First-principles data

Q: What does RPBE//r2SCAN+rVV10 give for the etch step (*N)2(*NH)SiCl + HF(g) + HF(g) → (*N)2SiClF + *NH2 + HF(g) (HF breaking the Si-N back bond (to *NH), with a second HF as the proton's relay) on (0001) face of beta-Si3N4 bearing 6.0 chlorine atoms and 6.0 NH groups per square nanometer (lateral cell size: 1.50 nm²) (remark: not checked against measurements)?
A: The combined adsorption energy E_ads of both molecules in the pre-reaction complex (negative if favourable) is -0.11 eV.